Calculated properties

Q: What does r2SCAN+rVV10 give for amorphous Y54Hf34Ti12 oxide (remark: a learned potential made the glass)?
A: The harmonic phonon specific heat at 500 K is 0.434 kJ/(kg K) and the harmonic phonon specific heat at 600 K is 0.447 kJ/(kg K).

Task: estimate the r2SCAN meta-GGA result for amorphous Ta40W40Si20 (remark: a learned potential made the glass; this method failed its lab check).
Answer: thermal conductivity at 600 K 8.81 W/(m·K)

Task: estimate the r2SCAN+rVV10 result for (Ta2O5)0.55(HfO2)0.264(ZrO2)0.186 glass (remark: a learned potential made the glass; this method failed its lab check; its conductivities tend to be low).
Answer: κAF at 100 K 0.368 W/(m·K), κAF at 150 K 0.498 W/(m·K), κAF at 200 K 0.594 W/(m·K), κAF at 250 K 0.665 W/(m·K), κAF at 400 K 0.788 W/(m·K) and κAF at 500 K 0.828 W/(m·K)

Q: What does r2SCAN+rVV10 give for amorphous Si54C46 at 2.253 g/cm³ (remark: a learned potential made the glass)?
A: The harmonic phonon specific heat at 100 K is 0.202 kJ/(kg K), the harmonic phonon specific heat at 150 K is 0.378 kJ/(kg K), the harmonic phonon specific heat at 200 K is 0.535 kJ/(kg K), the harmonic phonon specific heat at 250 K is 0.665 kJ/(kg K), the harmonic phonon specific heat at room temperature is 0.768 kJ/(kg K) and the harmonic phonon specific heat at 400 K is 0.910 kJ/(kg K).

Q: What does HSE06 hybrid DFT give for a F_O center in Te33.33O66.67 glass (at.%) (site-to-site average) (remark: this method failed its lab check; a learned potential made the glass; the carrier often lies away from the defect)?
A: The (0/-) thermodynamic transition level above the valence band edge is 1.88 eV, the (0/-) thermodynamic transition level below the conduction band edge is 2.04 eV, the (+/-) thermodynamic transition level above the valence band edge is 2.42 eV and the (+/-) thermodynamic transition level below the conduction band edge is 1.50 eV.

Task: estimate the r2SCAN with HSE06's shift result for Ge7Si40Te53 glass (at.%) (remark: a learned potential made the glass; this method failed a lab check: Tauc gap, between like materials).
Answer: computed optical band gap Eg from the Tauc plot 1.098 eV

Task: estimate the r2SCAN with HSE06's shift result for amorphous Al40Ta35Hf25 oxide (remark: a learned potential made the glass).
Answer: computed optical band gap Eg from the Tauc plot 5.021 eV and real part of the refractive index at 633 nm 1.962

Task: estimate the r2SCAN+rVV10 result for (ZnO)0.75(SiO2)0.25 glass (remark: a learned potential made the glass; this method failed its lab check; its conductivities tend to be low).
Answer: κ at room temperature in the Allen-Feldman model 0.679 W/(m·K) and α(300 K) 0.273 mm²/s

Task: estimate the r2SCAN with HSE06's shift result for (In2O3)0.328(SnO2)0.54(Ga2O3)0.131 glass (remark: a learned potential made the glass).
Answer: real part of the refractive index at 633 nm 2.075

Task: estimate the r2SCAN+rVV10 result for Sb26Se52S22 glass (at.%) (remark: a learned potential made the glass; this method failed its lab check; its conductivities tend to be low).
Answer: κAF at 100 K 0.133 W/(m·K), κAF at 150 K 0.140 W/(m·K), κAF at 200 K 0.142 W/(m·K), κAF at 250 K 0.144 W/(m·K), κAF at 400 K 0.145 W/(m·K) and κAF at 500 K 0.146 W/(m·K)

Q: What does r2SCAN+rVV10 give for (SnO2)0.407(Ga2O3)0.198(ZnO)0.395 glass (remark: a learned potential made the glass)?
A: The mass density is 5.96 g/cc.

Q: What does r2SCAN+rVV10 give for amorphous Si66Zr23Zn11 oxide (remark: a learned potential made the glass)?
A: The harmonic phonon specific heat at 500 K is 0.765 kJ/(kg K) and the harmonic phonon specific heat at 600 K is 0.808 kJ/(kg K).

Q: What does r2SCAN+rVV10 give for Sb28Se52S20 glass (at.%) (remark: a learned potential made the glass; this method failed its lab check; its conductivities tend to be low)?
A: The κAF at 100 K is 0.152 W/(m·K), the κAF at 150 K is 0.161 W/(m·K), the κAF at 200 K is 0.164 W/(m·K), the κAF at 250 K is 0.166 W/(m·K), the κAF at 400 K is 0.168 W/(m·K) and the κAF at 500 K is 0.169 W/(m·K).

Q: What does r2SCAN+rVV10 give for amorphous C58H23Si13N6 at 2.253 g/cm³ (remark: a learned potential made the glass)?
A: The harmonic phonon specific heat at 500 K is 1.29 kJ/(kg K) and the harmonic phonon specific heat at 600 K is 1.44 kJ/(kg K).

Q: What does r2SCAN meta-GGA give for amorphous Ti91Ge9 oxide (remark: a learned potential made the glass)?
A: The zero-frequency dielectric constant is 27.923.

Q: What does r2SCAN+rVV10 give for (Ta2O5)0.504(GeO2)0.496 glass (remark: a learned potential made the glass)?
A: The mass density is 6.38 g/cc.

Task: estimate the r2SCAN+rVV10 result for (Al2O3)0.439(SrO)0.36(TiO2)0.201 glass (remark: a learned potential made the glass).
Answer: average Born effective charge of Al 2.69 e, average Born effective charge of O -1.95 e, average Born effective charge of Sr 2.47 e and average Born effective charge of Ti 3.98 e

Q: What does HSE06 hybrid DFT give for a Mn_In center in In40O60 glass (at.%) (site-to-site average) (remark: this method failed its lab check; a learned potential made the glass; often metastable)?
A: The (0/-) thermodynamic transition level above the valence band edge is 2.71 eV and the (0/-) thermodynamic transition level below the conduction band edge is -0.59 eV.

Q: What does r2SCAN+rVV10 give for amorphous Zr51Pb49 oxide (remark: a learned potential made the glass)?
A: The 300 K min. thermal conductivity (Cahill-Pohl) is 0.55 W/(m·K), the Cahill-Pohl lower limit to the thermal conductivity at high T is 0.58 W/(m·K), the longitudinal elastic wave speed is 3.23 km s⁻¹ and the transverse sound velocity vt is 1.80 km s⁻¹.

Task: estimate the r2SCAN meta-GGA result for Zr50Mo38N12 glass (at.%) (remark: a learned potential made the glass).
Answer: mass density 7.627 g/cc, average CN 11.757, bond length (mean) 2.977 Å and formation energy -0.215 eV per atom

Q: What does r2SCAN with HSE06's shift give for Ge12Te51Se37 glass (at.%) (remark: a learned potential made the glass)?
A: The real part of the refractive index at 1550 nm is 3.859.

Task: estimate the r2SCAN meta-GGA result for (Al2O3)0.51(La2O3)0.49 glass (remark: a learned potential made the glass).
Answer: zero-frequency dielectric constant 16.539

Task: estimate the r2SCAN+rVV10 result for Ga20Ge18S62 glass (at.%) (remark: a learned potential made the glass).
Answer: ε∞ 5.24 and zero-frequency dielectric constant 9.47

Task: estimate the r2SCAN+rVV10 result for (SiO2)0.689(P2O5)0.111(ZnO)0.2 glass (remark: a learned potential made the glass; this method failed its lab check; its conductivities tend to be low).
Answer: κAF at 100 K 0.406 W/(m·K), κAF at 150 K 0.540 W/(m·K), κAF at 200 K 0.633 W/(m·K), κAF at 250 K 0.700 W/(m·K), κAF at 400 K 0.823 W/(m·K) and κAF at 500 K 0.869 W/(m·K)